DFT results

r²SCAN+rVV10 predicts that a parallel bilayer of PtS2 with its upper layer shifted 5/6 of the cell's long diagonal from AbC CaB stacking (sites lettered from the bottom, anions in capitals, AbC AbC is at 1/3) (remark: not checked against measurements) has an interlayer sliding energy measured from the AbC AbC registry of 70.48 meV per unit cell and an interlayer separation measured between the facing planes of atoms of 3.421 angstrom.

r²SCAN on r²SCAN+rVV10 geometries gives a C atom (in C8H11O2Si; bonded to H and 2 C; one of 5 alike) of the adsorbed product of the step Si-H* + SiPh(OMe)3 → Si-SiPh(OMe)2* + MeOH on H/Si(100)-(2×1) (1 ML, one H per dimer atom) (adsorbate coverage of 0.85 per nm²) (remark: the product may have lower forms; less sure, as electrons probably drifted into a level that the hole pulls down) a C Bader charge (core-hole state, incl. hole charge) of -1.23 e and an adsorbate's uptake of Bader electrons in response to core ionisation (overstates the charge transfer) of 0.37.

HSE06 gives the P<sub>N</sub>-P<sub>N</sub> associate in wurtzite GaN (P6<sub>3</sub>mc) (most stable geometry for each charge state) (remark: not checked against measurements) a change in defect formation energy at -1.5% volumetric strain under hydrostatic deformation, charge state 0 of 542 meV, a change in defect formation energy at +1.5% volumetric strain under hydrostatic deformation, charge state 0 of -527 meV, a formation energy at -2% (001) biaxial strain relative to the unstrained crystal, q = 0 of 1042 meV, a formation energy at +2% (001) biaxial strain relative to the unstrained crystal, q = 0 of -995 meV, a ΔE<sub>form</sub> (-1% strain, uniaxial stress ∥ [100], q = 0, most stable orientation) of 165 meV and a ΔE<sub>form</sub> (+1% strain, uniaxial stress ∥ [100], q = 0, most stable orientation) of -179 meV.

r²SCAN+rVV10 gives isolated Li atom on substrate-free 1T-PtS<sub>2</sub> single layer with a cross-layer S vacancy pair on nearest-neighbour top and bottom sites (remark: this method missed its lab check; the empty opening is metastable) a depth of the deepest binding site below the free-atom energy (positive if bound) of 3.21 eV, an energy at the penetration transition state, referenced to the free atom of -1.68 eV, an energy of the Li atom at its global minimum site, bulk Li as reference of -1.59 eV, an energy at the through-sheet saddle point with respect to bulk lithium of -0.06 eV, an energy at the most stable site relative to an adatom on the pristine sheet of -0.98 eV and an E<sub>TS</sub> for penetration vs. adatom on the pristine sheet of 0.55 eV.

r²SCAN predicts that a P<sub>O</sub> center in alpha-Al<sub>2</sub>O<sub>3</sub> (R-3c) (net magnetization 1 μB (q = +2), 0 μB (q = +1), metastable geometry for q = +1) (remark: one charge is never the lowest (negative U); such energies were too low in their lab check) has a vertical emission energy for recombination of a conduction band electron with the defect in charge state +2 of 3.59 eV, a vertical optical ionization energy, electron to the conduction band, initial charge state +1 of 6.42 eV, an E<sub>em</sub>^vert (h⁺ capture, initial q = +1) of 0.73 eV and a vertical optical transition energy for hole ionization at q = +2 of 3.56 eV.

HSE06 gives a F<sub>O</sub> center in cuprite (Cu<sub>2</sub>O) (remark: a charge may not be stable; this method missed its lab check on levels) a 0–0 transition energy for electron capture starting from charge state 0 of 1.27 eV, a Franck–Condon shift for electron capture at charge 0 of 0.13 eV, an avg. phonon energy (e⁻ capture at q = 0) of 34 meV, a lower bound on the electron–phonon coupling strength (Huang–Rhys S) for electron capture at defect charge 0 of 3.8, a configuration-coordinate crossing-point barrier for electron capture by the 0 charge state of 2.50 eV and an emission peak energy for radiative electron capture in charge state 0 of 1.14 eV.

optB88-vdW//rev-vdW-DF2 gives Ta(HI)NI<sub>3</sub>(ads) → TaNI<sub>3</sub>(ads) + HI(ads) on ε-TaN(10-11) (N termination) (remark: the same calculation in rev-vdW-DF2 missed its lab check; the path may rise further; only an estimate, as no saddle converged) an E<sub>a</sub> from the adsorbed reactant of 0.00 eV.

HSE06 (partly with r²SCAN force constants) + T-matrix and Boltzmann transport gives an As<sub>O</sub> center in MgO (Fm-3m) (neutral charge state, 1 unpaired electron, defect concentration 1 × 10²⁰ cm⁻³) (remark: the same calculation in r2SCAN missed its lab check; leaves out scattering by the defect's spin or reorientation) a κ<sub>L</sub> reduction at 300 K of 39 % and an excess thermal resistivity at 300 K of 12 m K/kW.

harmonic transition-state theory on r²SCAN+rVV10//rev-vdW-DF2 gives the surface reaction AlF(ads) + H(ads) → Al(ads) + HF(ads) on Mo(110) (remark: the same calculation in rev-vdW-DF2 missed its lab check on barriers) a log10 of the forward rate coefficient in s⁻¹ per surface site at 200 °C, for unit coverages of the reactants of -14.8, a log10 of the forward rate coefficient in s⁻¹ per surface site at 300 °C, for unit coverages of the reactants of -9.7, a log10 of the forward rate coefficient in s⁻¹ per surface site at 400 °C, for unit coverages of the reactants of -6.2 and a log10 of the reverse rate constant in s⁻¹ at 300 °C, per site at unit coverages of 11.8.

scalar-relativistic PBE0 predicts that the chlorine–cesium neutral-atom pair in isolation (lowest state found, referenced to the free atoms) (remark: not checked against measurements) has a two-body interaction energy at 1.2 Å separation of 85.26 eV, a two-body interaction energy at 1.3 Å separation of 58.31 eV, a two-body interaction energy at 1.4 Å separation of 39.58 eV, a two-body interaction energy at 1.5 Å separation of 27.02 eV, a two-body interaction energy at 1.6 Å separation of 18.35 eV and a two-body interaction energy at 1.8 Å separation of 7.478 eV.

r²SCAN+rVV10 gives the band of the Si-O stretch of OH bonded to Si (mixed with the bend of OH bonded to Si; motion of the slab's own bonds; 3 modes per cell) at the reacting site before the step O-H* + Mo(NtBu)2(NMe2)2 → O-Mo(NtBu)2(NMe2)* + HNMe2 on α-cristobalite SiO<sub>2</sub>(101) slab bearing 4.9 single silanols (≡Si-OH) per square nanometer of surface (simulation cell of 1.6 nm²) (remark: such values missed their lab check in r2SCAN+rVV10) a min. harmonic freq. in the band of 890 cm⁻¹, a ν̃_harm of the band's highest-wavenumber component of 922 cm⁻¹, a harmonic infrared absorption frequency for surface-normal polarisation of 921 cm⁻¹ and a harmonic wavenumber for an electric field parallel to the surface of 905 cm⁻¹.

PBE0-D3(BJ)//ωB97X-D3(BJ) predicts that dissociative ionization of gaseous Ru(OH) by electron impact yielding Ru⁺ + OH + 2 e⁻ (remark: not checked against measurements; an atom's spin-orbit lowering may be too small) has an E<sub>th</sub> (thermochemical, 0 K) of 10.50 eV.

r²SCAN with HSE06 band edges predicts that a Nb<sub>Si</sub> center in ZrSiO<sub>4</sub> (I4<sub>1</sub>/amd) (growth conditions chosen to minimise the dopant's formation energy, chemical potentials of -1.35 eV (Nb) and -2.27 eV (Si) referenced to the elements) (remark: not converged with the cell's size; not checked against measurements) has a formation energy (charge +1, Fermi level at VBM) of -2.15 eV, a formation energy (charge 0, Fermi level at VBM) of 2.67 eV, a formation energy (charge -1, Fermi level at VBM) of 8.29 eV and a formation energy ΔE<sub>f</sub> with the Fermi level at the center of the bandgap of 1.08 eV.

r²SCAN+rVV10 predicts that rutile TiO2 with 1 Sn for Ti in 8 formula units ((001) film at +2% biaxial strain, space group P1) (remark: not checked against measurements) has an effective number of neighbours coordinating tin of 6, a largest tin shift from the ideal position of 0.01 angstrom and a largest oxygen shift from the ideal position of 0.09 angstrom.

r²SCAN+rVV10 gives the reaction SiH4(g) + Cl* → SiH3* + HCl(g) (exchange with a surface group; the two bonds swap partners) at a surface Ge atom on chlorine-covered germanium (001) 2×1 surface (surface supercell of 2.56 nm²) a length of the newly formed Si-Ge bond in the product of 2.39 angstrom.

HSE06 ΔSCF on r²SCAN geometries predicts that an O atom (neighbours Ga at 1.87 Å (which has 4 O), Ga at 1.91 Å (5 O), Zn at 2.15 Å (4 O), Zn at 2.24 Å (3 O); 3.17 Å from the defect) at an O vacancy (charge 0; the missing O was bonded to 1 Ga and 3 Zn; nearest metals Ga at 1.6 Å, Zn at 1.8 Å, Zn at 1.8 Å, Zn at 3.1 Å and Ga at 3.4 Å) in amorphous InGaZnO4 (cooled at 3 K/ps) (remark: not checked against measurements; a learned potential made the glass) has an O 1s core-level binding energy shift relative to the O average in the defect-free film of 1.01 eV.

HSE06 on r²SCAN geometries predicts that an In atom (bonded to 7 O at 2.11 to 2.64 Å) in amorphous ternary oxide containing indium and gallium in a mole ratio of 2 to 1 (pristine, quenched model 2) (remark: such values missed their lab check, which had only other elements; a learned potential made the glass) has a ¹¹⁵In NQCC (C_Q) of -185 MHz.

r²SCAN+rVV10 with HSE06 band edges gives Sn on Hf's site in 1T-HfS2 (P-3m1) (remark: a charge may not be stable; such peaks were too low in GaN) a luminescence band maximum for radiative capture of a hole by the defect with charge -1 of 1.21 eV.

r²SCAN predicts that a Cr<sub>La</sub> center in A-La<sub>2</sub>O<sub>3</sub> (most stable geometry for each charge state) (remark: not checked against measurements) has an Ω<sub>rel</sub> at q = 0 of -4.3 Å³.

LC-ωPBE-D3(BJ)/SMD//B3LYP-D4 predicts that Si-N bond scission by aqueous H<sub>2</sub>SO<sub>4</sub> in Si(NH<sub>2</sub>)<sub>3</sub>-N(SiH<sub>3</sub>)<sub>2</sub> (a model cluster for Si3N4) (3 extra explicit H2O, [preassociated etchant] = 1 M, associative mechanism) (remark: this method missed its lab check) has a G<sub>rel</sub> (TS4, Si-O formation, 25 °C, zero at separated reactants) of -64.6 kJ/mol, a free energy ΔG of the fourth reaction intermediate referenced to infinitely separated reactants (adduct, 25 °C) of -137.8 kJ/mol, a ΔG‡ of TS5 measured from the separated reactants (2 H transfers, 25 °C) of -61.1 kJ/mol, a ΔG for forming the fifth intermediate, an adduct, from the separate reactants at 25 °C of -71.2 kJ/mol, a Gibbs free energy of TS6 (Si-N bond cleavage) relative to the separated reactants at 25 °C of -59.0 kJ/mol and a Gibbs free energy of the product complex relative to the separated reactants at 25 °C of -119.8 kJ/mol.

r²SCAN with HSE06 band edges gives Rh on Si's site in GeSi3 (P-4m2) (an ordered alloy, on the 1c site with 4 Si neighbours at a mean 2.36 Å) (remark: this method missed its lab check) a q<sub>max</sub> (stable charge states) of 1 e and a lowest stable charge state of -1 e.

transition-state theory on ωB97M-V//r²SCAN+rVV10 gives the reaction O-[C3H9Si]* + Hf(NMe2)4 → O-Hf(NMe2)3* + [C3H9Si]NMe2 (Hf(NMe2)4 = tetrakis(dimethylamido)hafnium) at a full inhibitor layer of (diethylamino)trimethylsilane (bound by SiMe3(NEt2) + H* → SiC3H9* + C4H11N; 2.5 per nm²) on a-HfO<sub>2</sub> slab with 6.7 surface OH per nm² (10 Pa gas pressure, 1.19 nm² cell) (remark: not checked against measurements; an unconfirmed saddle; one patch of a glass that a learned potential made; other bonds change too; with estimated vibrations) a log10 k<sub>fwd</sub> (k<sub>fwd</sub> in s⁻¹, adsorbed reactant) at 250 °C of -9.3.

PBE0-D3(BJ)//ωB97X-D3(BJ) gives CCl<sub>2</sub>BrI → CCl<sub>2</sub>Br + I (gas phase) (remark: not checked against measurements) a bond cleavage energy at 0 K of 1.53 eV.

r²SCAN+rVV10 gives the reaction NiH* + Cl* + H2(g) → NiH2* + HCl(g) at a top Ni atom (originally bonded to 5 Cl) on NiCl<sub>2</sub>(10-14) facet (cell area 1.44 nm²) (remark: not checked against measurements; a state may be metastable; includes a rearrangement of the surface) a reaction energy for uptake of the ligand of 1.15 eV.

transition-state theory on rev-vdW-DF2//r²SCAN+rVV10 predicts that the reaction Ru(EtCp)(NC4H4) → Ru(EtCp)* + NC4H4* (Ru(EtCp)(NC4H4) = (ethylcyclopentadienyl)(pyrrolyl)ruthenium) at a full inhibitor layer of butanethiol (bound by BuSH → C4H9S* + ½ H2; 5.7 per nm²), less one molecule per cell, on clean Ru(0001) surface (10 Pa gas pressure, 1.57 nm² cell) (remark: not checked against measurements; an unconfirmed saddle; the inhibitors move aside, over an unknown barrier; the top may be a constrained point on the way into the layer; with estimated vibrations) has a log10 of the site-normalized net reaction rate in s⁻¹ at 150 °C, with competing channels neglected of -28.3, a log10 of the site-normalized net reaction rate in s⁻¹ at 250 °C, with competing channels neglected of -23.1 and a log10 of the site-normalized net reaction rate in s⁻¹ at 350 °C, with competing channels neglected of -20.7.

RPBE//rev-vdW-DF2 predicts that the reaction cyclo[CH(SiI)CHCHCHCH]* → cyclo[CH(Si)CHCHCHCH]* + I* on Si-terminated C54-TiSi2(111) (remark: not checked against measurements) has a surface reaction energy ΔE, each adsorbate in its own cell of 0.07 eV.

PBEsol gives monoclinic (P21/c) HfO2 with Mo on 6.25% of the cation sites and compensating vacancies on 3.12% of the cation sites (stress-free, one quasi-random Hf29Mo2O64 cell) an average low-frequency dielectric constant at constant strain of 19.4, a smallest eigenvalue of the static ε<sub>r</sub> tensor at zero strain change of 16.6, an intermediate principal value of the clamped static dielectric tensor of 20.3 and a largest principal static dielectric constant at fixed strain of 21.2.

optB88-vdW//rev-vdW-DF2 predicts that CF<sub>3</sub>C(O)<sub>2</sub>CHCO on Cu(111) (remark: the same calculation in rev-vdW-DF2 missed its lab check) has a formation energy with H<sub>2</sub>O(g), CH<sub>4</sub>(g), HF(g) and H<sub>2</sub>(g) as reference species of 7.89 eV.

binary-encounter-Bethe (BEB) theory on Hartree-Fock orbitals with an ωB97M-V threshold gives gaseous GaMe3(C2H4) (name: (ethylene)trimethylgallium) (remark: not checked against measurements) a peak electron-impact total ionization cross section (TICS) of 17.6 Å² and an electron energy at the peak of the ionisation cross section of 73 eV.

r²SCAN with a full core hole gives an O atom (neighbours Ga at 1.85 Å (which has 4 O), In at 2.24 Å (6 O), In at 2.25 Å (5 O)) in amorphous ternary oxide containing indium and gallium in a mole ratio of 3 to 1 (quenched structure 3, no defects, broadening of 1 eV, energy axis shifted so the ZnO peak matches experiment) (remark: not checked against measurements; a learned potential made the glass) an O K-edge XAS peak cross-section (1st of 2 peaks) of 1.08 Mb and an O K-edge absorption cross section at the 2nd of 2 peaks of 0.83 Mb.

rev-vdW-DF2 gives single Mn adatom on a free-standing pristine 1H-NbS<sub>2</sub> monolayer (saddle-point geometry for through-sheet diffusion) an atom-to-midplane distance of the sheet of 0.30 angstrom, a Bader effective charge of Mn, positive for electron loss of 0.53 e, a site-projected moment of Mn (Hirshfeld scheme) of 0.83 Bohr magnetons, a net spin magnetization of 0.41 Bohr magnetons, a minimum Mn–S separation of 2.23 angstrom and a minimum Mn–Nb separation of 2.30 angstrom.

r²SCAN+rVV10//rev-vdW-DF2 gives CH<sub>3</sub>CH<sub>2</sub>CH adsorbed on the Si-terminated Mo<sub>3</sub>Si(110) surface (remark: the same calculation in rev-vdW-DF2 missed its lab check) a formation energy referenced to gas-phase CH<sub>4</sub> and H<sub>2</sub> of 2.28 eV.